Computed values

* MgGa7 (Fm-3m): r2SCAN volume 18 Å³/atom
* CaAg4Au8 (I4/mmm): r2SCAN states at Fermi level with spin-orbit coupling 0.25 per eV per atom
* K2AgMgBr5 (Cmc21): HSE06 calculated least direct gap 4.14 eV, calculated band gap with spin-orbit coupling 4.11 eV
* Rb3NiO2 (P42/mnm): r²SCAN+rVV10 shifted to the HSE06 gap refractive index at long wavelengths 1.79, electronic permittivity 3.21, refractive index at 589 nm 1.85, birefringence at long wavelengths 0.054, birefringence at 589 nm 0.069, onset of direct absorption at 1 per μm 3.42 eV
* V6O5F19 (Cm): r²SCAN+U+rVV10 mean Bader charge (V) 2.49 e, mean Bader charge (O) -0.78 e, mean Bader charge (F) -0.58 e
* Na3AlF6 (Immm): r²SCAN shifted to the HSE06 gap refractive index at long wavelengths 1.33, electronic permittivity 1.77, refractive index at 589 nm 1.34, birefringence at long wavelengths 0.000, birefringence at 589 nm 0.000, Abbe number 110; vs measured: Na3AlF6 (cryolite, P21/c): refractive index 1.34 (at 589 nm, 293 K); Na3AlF6 (cryolite, monoclinic, P21/c): size of the birefringence 0.001 (at 589 nm, maximum birefringence)
* MgMnO(AsO4) (P212121): r²SCAN+U effective density of valence states at 300 K 2.7e+19 per cm³, distance to the next valence band of its spin 0.19 eV, distance to the valence top of the other spin 1.25 eV
* TlTmTe2 (R-3m): r²SCAN+rVV10 bulk over shear modulus 1.63, longitudinal sound speed 2.95 km/s, transverse sound speed 1.71 km/s, mean sound speed 1.90 km/s, Debye temperature 176 K, minimum lattice thermal conductivity 0.34 W/(m K)
* C12H8Cl2FeO4S8 (P-1): r²SCAN+rVV10 elastic constant (C24) -9.0 GPa, elastic constant (C25) 4.8 GPa, elastic constant (C26) -5.9 GPa, elastic constant (C34) -3.4 GPa, elastic constant (C35) 2.6 GPa, elastic constant (C36) -4.6 GPa
* Co3MnS4 (P-43m): r²SCAN shifted to the HSE06 gap direct absorption at 589 nm 0.00 per μm, efficiency of an ideal solar cell 0.5 μm thick by direct absorption 10.4 %
* Li3Eu2NbN4 (C2/c): r²SCAN shifted to the HSE06 gap refractive index at 589 nm (at 8° from a) 3.09, refractive index at 589 nm (nearly perpendicular to the ab plane) 3.26, refractive index at 589 nm (along b) 3.37
* BaLaMgNbO6 (F-43m): r2SCAN quadrupole coupling size (O) 2.02 MHz, highest NQR line (O) 0.606 MHz